First-principles data

At the r2SCAN+SOC level, a neutral Cu vacancy defect in tetragonal Ca2CuIrN (space group P4/mmm, no. 123) (30-atom supercell) shows an electronic density of states near the Fermi level (within about 0.4 eV) of 0.366 states/eV per atom.

According to r²SCAN, cubic NbO6Pb2Ti (space group Fm-3m, no. 225) has an electronic density of states near the Fermi level (within about 0.4 eV) of 0.259 states/eV per atom.

According to LDA, orthorhombic Ir2O8RuW (space group Cmm2, no. 35) has an electronic density of states near the Fermi level (within about 0.4 eV) of 0.498 states/eV per atom.

At the PBEsol level, HfFe2B2 (space group I4/mmm) shows an electronic density of states near the Fermi level (within about 0.4 eV) of 0.629 states/eV per atom and a largest on-site spin moment of 1.392 μ_B.

At the HSE06 level, Sr substituting for La in LaNi2In (space group P63/mmc) (1 in 8) shows an electronic density of states near the Fermi level (within about 0.4 eV) of 0.539 states/eV per atom.

At the HSE06 level, an As atom occupying a Pb lattice site (11-fold site) in orthorhombic Ba3Pb5 (space group Cmcm, no. 63) (on 1 of 20 sublattice sites) shows an electronic density of states near the Fermi level (within about 0.4 eV) of 0.383 states/eV per atom.

At the LAK level, an In atom occupying an Al lattice site (site 6 of 10) in trigonal AgAl5 (space group P3m1, no. 156) (on 1 of 40 sublattice sites) shows an electronic density of states near the Fermi level (within about 0.4 eV) of 0.342 states/eV per atom.

According to HSE06, a neutral Fe vacancy defect in monoclinic FeIr2 (space group P21/m, no. 11) (24-atom supercell) has an electronic density of states near the Fermi level (within about 0.4 eV) of 0.594 states/eV per atom, a spin polarization near E_F of -1.59 %, a total magnetic moment per cell of 2.11 μ_B and a largest on-site spin moment of 3.504 μ_B.